Calculated properties

formula	symmetry	case	functional	remark	result
beta-silicon nitride	-	Si-site Rh (RhSi), charge 0, spin 1/2, about Cs symmetry, nucleus: Si with 4 N at 1.69 to 1.74 Å, 3.13 Å from the atom with the most spin, mean of 2 alike	r2SCAN on HSE06 geometries	the isotropic part lacks core polarization	A_iso(²⁹Si) -22.1 MHz; ²⁹Si anisotropic hyperfine parameter b (with A∥ = a + 2b) -1.73 MHz
amorphous oxide with a metal composition of In:Ga:Zn = 1:3:6	-	Ga atom (bonded to 5 O; to 4 O without the defect; 3.30 Å from the defect) at interstitial H (charge +1; as a hydroxyl; nearest metals Zn at 2.3 Å, Zn at 2.4 Å, Zn at 2.5 Å, Zn at 2.6 Å and In at 2.8 Å)	HSE06 on r2SCAN geometries	such values missed their lab check; a learned potential made the glass; includes a lasting rearrangement of the glass	C_Q (e²qQ/h) of ⁷¹Ga -15.6 MHz
amorphous In-Zn oxide (In:Zn = 5:1)	-	O atom (bonded to 3 In; 3.52 Å from the defect) at an O vacancy (charge +2; the missing O was bonded to 2 In and 1 Zn; nearest metals Zn at 2.3 Å, In at 2.3 Å, In at 2.5 Å, Zn at 3.0 Å and Zn at 3.1 Å)	HSE06 on r2SCAN geometries	such values missed their lab check; a learned potential made the glass	¹⁷O quadrupolar coupling constant C_Q 5.29 MHz
hydroxylated m-HfO2(001) surface at a bridging OH coverage of 7.6 nm⁻²	-	band of the bend of OH bonded to two Hf (the 2nd highest in wavenumber of 4 such; one mode per cell) at the reacting site after the step O-H* + HfCl4 → O-HfCl3* + HCl, cell area 1.1 nm²	rev-vdW-DF2	such values missed their lab check in r2SCAN+rVV10; the product may have lower forms	ν̃_harm 1042 cm^-1
polar orthorhombic (Pca21) HfO2 with Ba on 6.25% of the cation sites and Mo on 6.25% of the cation sites	-	stress-free, one quasi-random Hf28Ba2Mo2O64 cell, uniform polarization reversal through the tetragonal structure	r2SCAN+rVV10	not checked against measurements; the tetragonal structure is distorted	ΔE_sw (switching barrier) 16.0 meV per formula unit; end-point energy difference of the switching path (final minus initial) at fixed dopant arrangement -15.8 meV per formula unit; ½ΔP on switching, c-axis component 48.5 μC/cm²
grain-boundary Ru in fcc Cu (Σ13 symmetric tilt, plane (510), axis [001])	-	replacing Cu, 1.02 solute atoms per nm²	PBEsol + Landauer transport	the same calculation in r2SCAN missed its lab check on pure metals' clean boundaries; what a magnetic solute adds depends strongly on the functional; the functionals differ on the solute's moment; may not be converged; its magnetic state is unsure	spin-up specific resistance 0.523 fΩ m²; specific resistance, ↓ spin channel only 0.523 fΩ m²
initially bare α-Al2O3(0001), then modified (O replaced by 2 F: 7.3 per nm²)	-	recoil ejection of AlF from the surface, kick along the outward normal to the group AlF as a whole with ligands that it shared with its neighbours, which has 2 Al-O, 3 Al-F and 1 F-Al bonds to the surface and whose Al lies 1.30 Å below the highest atom, 1.37 nm² cell at 0 K	r2SCAN+rVV10 on r2SCAN geometries	not checked against measurements	unrelaxed removal energy of neutral AlF (all atoms fixed) 13.99 eV
gaseous ReO2Cl3	-	name: trichlorodioxorhenium	binary-encounter-Bethe (BEB) theory on G0W0 levels//ωB97X-D3(BJ)	not checked against measurements	σ_max (total electron-impact ionization) 17.0 Å²; peak position of the electron-impact ionization cross section 78 eV
zircon-type hafnium silicate	-	Ti-La pair (TiHf–LaHf), charge +1, spin 1, about C1 symmetry, nucleus: O with 1 Si at 1.66 Å and 2 Hf at 2.20 to 2.29 Å, 8.21 Å from the atom with the most spin	r2SCAN on HSE06 geometries	in a test radical the isotropic part was over 25% off the all-electron value	¹⁷O A_iso -32.6 MHz; uniaxial hyperfine constant b of the oxygen-17 nucleus (A∥ = a + 2b) -28.1 MHz
α-cristobalite SiO2(101) slab with single (Q3) silanols at a coverage of 4.9 nm⁻²	-	O atom (in C3H9O5Si; bonded to O and C) of the adsorbed product of the step O-SiMe(OMe)2* + O3 → O-Si(OMe)2(OOOMe)* (earlier: SiMe(OMe)3 binds at O-H and loses OMe as MeOH), θ = 0.61 nm⁻²	r2SCAN ΔSCF on r2SCAN+rVV10 geometries	not checked against measurements; the product may have lower forms; less sure, as electrons probably drifted into a level that the hole pulls down	chemical shift ΔE_b of the oxygen 1s binding energy relative to oxygen bonded to oxygen in O3 vapour -1.74 eV; final-state contribution ΔE_final to the O 1s BE shift from O bonded to a neighboring O in gaseous O3 -1.29 eV
Ru(0001)/β-Si3N4(0001) CSL heterointerface containing Hf	-	substitutional at the most loosely packed Ru site, 1.58 nm² per solute, 25:3 supercell matching, rotation 30°, in-plane strain in Si3N4 of 2.6% and 2.6%	DFT (r2SCAN)	not checked against measurements; an idealized interface, with no sites tried inside the Si3N4	segregation energy from substitutional solution in bulk ruthenium (negative when the solute is bound) -1.70 eV
wurtzite zinc oxide	No. 186	vacancy-Ga pair (VO–GaZn), μ_tot(q = +2) = 1 μB, μ_tot(q = +1) = 0 μB	HISS	one charge is never the lowest (negative U); the pair isn't bound at some charges; such values missed their lab check	Franck–Condon shift d_FC in charge state +2, from the geometry of charge state +1 1.29 eV; Huang–Rhys factor on the q = +2 potential energy surface, starting from the q = +1 structure 73; effective phonon energy ħΩ in charge state +2, along the +2/+1 configuration coordinate 16 meV; Franck–Condon shift d_FC in charge state +1, from the geometry of charge state +2 1.24 eV; Huang–Rhys factor on the q = +1 potential energy surface, starting from the q = +2 structure 58; effective phonon energy ħΩ in charge state +1, along the +2/+1 configuration coordinate 19 meV
ordinary near-interface O atom in the a-SiO2/β-Ga2O3(-201) system	-	0.4 Å into the amorphous SiO2 from interface 1, total charge +1, reaction: O-H → H on another O, sought towards the channel's middle	HISS + transition-state theory with a kT/h prefactor	one path at one site in one model; the reactants have a lower arrangement; not checked against measurements	log10 k_f (k_f in s⁻¹, ZPE-corrected) at 125 °C -1.1; log10 k_f (k_f in s⁻¹, ZPE-corrected) at 400 °C 4.8
ZrF3 adsorbed on the ZrAl3(110) surface, D0₂₃ structure, Al-terminated	-	-	optB88-vdW//rev-vdW-DF2	the same calculation in rev-vdW-DF2 missed its lab check	adsorption energy E_ads (negative = bound) -2.73 eV; formation energy with Zr(s), HF(g) and H2(g) as reference states -6.25 eV
Si(111), with one H on each top Si atom	-	C atom (in C2H2F3O2; bonded to H, 2 O and C) of reacted CF3COOH (turned into C2H2F3O2 (with H from the slab, on Si)), coverage 0.87 per nm²	r2SCAN+rVV10	other products may be lower	C–H bond length 1.10 Å; shortest C–O bond length 1.39 Å; length of the longest carbon–oxygen bond 1.40 Å; C–C bond length 1.53 Å; height above the topmost non-hydrogen atom of the adsorbate-free surface 2.6 Å
the reaction Si3H8* → SiH3SiH2SiH2* + H* on Si-terminated tetragonal MoSi2(112) precovered with 4.0 N(CH3)2 per nm²	-	1.24 nm² cell	RPBE//rev-vdW-DF2	the reactant is unbound in this method, so this means little	E_TS − E_IS, with the adsorbed reactant as initial state 1.47 eV